First-principles data

When HfAuZn (P63/mmc) is calculated with r2SCAN, the magnetic moment is 0.00 μB/atom.
We ran derived from perturbation theory for the dielectric response (r2SCAN) on SnPdS (Pca21) and found that its largest principal refractive index is 4.89 and its mean Born charge of Pd is -1.83 e.